DFT results

Crystal; Space group; Method; Remark; Result
rhombohedral Ta2Si4C5; R-3m; LDA; doubtful: it includes the strain energy of another functional's geometry; ΔH_f -0.05 eV/atom
rhombohedral Ag2Cu3; R-3m; MACE-MPA-0 (machine-learned potential); -; mean atomic volume 14.6 Å³ per atom